## Hf3NiGa2Al3 (P-62m)
r²SCAN results
bare plasma frequency ωpl: 3.39 eV
root-mean-square Fermi velocity: 3.41 ×10⁵ m/s
product of electrical resistivity ρ and carrier mean free path λ: 15.9 ×10⁻¹⁶ Ω m²
ħω_p,min: 2.67 eV
largest principal value of ωp: 3.69 eV
product of resistivity and electron mean free path along the most favourable axis: 13.6 ×10⁻¹⁶ Ω m²

## Ni6ZnGe (P-6m2)
r²SCAN results
n(Ni 3d) per atom summed over filled states: 8.9
nickel 3d band centre (filled states only, Fermi level at zero): -1.94 eV
n(Zn 3d) per atom summed over filled states: 10
zinc 3d band centre (filled states only, Fermi level at zero): -7.28 eV
n(Ge 4s) per atom summed over filled states: 1.5
germanium 4s band centre (filled states only, Fermi level at zero): -9.92 eV